Calculated properties

a mean-field microkinetic model on RPBE//rev-vdW-DF2 (worse than guessing on published processes) gives thermal ALD of Cu on Cu(111) from Cu(hfac)(cod), then O3, then H2 (doses: 10 Pa for 2 s then 100 Pa for 10 s then 100 Pa for 10 s, with 5 s purges, cod: 1,5-cyclooctadiene, hfac: hexafluoroacetylacetonate) (remark: this model missed its lab check; the precursor already loosens a ligand as it lands; the model has no sink for the precursor's carbon, so any that stays limits growth; saturation is unsure, as dense layers rebuild the surface; no growth of Cu, with solid CuO favoured; that may be false, as this functional puts deposition too far uphill) a net Cu deposition per ALD cycle at 100 °C of 0.00 atoms/nm² and a net Cu deposition per ALD cycle at 200 °C of 0.00 atoms/nm².